When the (010) surface plane of Br2 O2 Pb4 S1 (C2/m, #12) (6.1 Å film) is calculated with r²SCAN, the specific surface energy is 0.47 J m⁻².

When the (001) surface plane of Cl3 Mn1 Tl1 (Pnma, #62) (14.4 Å film) is calculated with r²SCAN+rVV10, the net magnetization is 1.00 μB/atom.

We ran r²SCAN on the (110) surface plane of La4 Mg3 Sc1 (P4/mmm, #123) (5.5 Å film) and found that its specific surface energy is 0.84 J m⁻².

We ran MVS on Mg1 Se4 Si1 Tl2 (I4̄2m, #121) and found that its calculated bandgap energy is 1.02 eV.

When Ag4 Cl5 Na1 (I4/mmm, #139) is calculated with GGA-PBEsol, the K0 is 49 GPa.

We ran DFT-LDA on the point defect Bi_{Pb} in Pb1 Te3 (P4/nmm, #129) (1 in 8) and found that its density of states N(E) averaged over approximately EF ± 0.4 eV is 0.448 states/eV per atom.

When a 2D sheet of C5 Ge2 Si3 (Imm2, #44) (2 layers) is calculated with HSE, the calculated bandgap energy is 0.00 eV.

We ran r²SCAN+SOC on a neutral In-on-Ir antisite in Mg3Ir2RhIn3 (P-62m) (27-atom cell) and found that its density of states N(E) averaged over approximately EF ± 0.4 eV is 0.435 states/eV per atom.

When the point defect Sb_{In} (11-fold site) in In3 Pd2 (P3̄m1, #164) (1 in 18) is calculated with GGA-PBEsol (remark: doubtful), the density of states N(E) averaged over approximately EF ± 0.4 eV is 0.310 states/eV per atom.

When the point defect Hf_{Mg}⁰ in Hf1 Mg1 Pd2 (P6₃/mmc, #194) (32-atom cell, from the pure elements) is calculated with GGA-PBEsol, the E_f is 0.32 eV.

When Ti2VO6 (Pnnm) is calculated with HSE, the E_form is -2.96 eV/atom.

When the point defect Be_{Mg} (next to 1 S and 3 Se) in Cd3 Mg2 S2 Se3 (Cm, #8) (1 in 6) is calculated with r²SCAN, the lattice constant a is 21.68 angstrom, the unit cell dimension b is 4.169 angstrom, the lattice parameter c is 5.868 angstrom, the average nearest-neighbor distance at the 4-coordinate dopant site is 2.258 angstrom and the relative variation of the volume per atom is -2.756 %.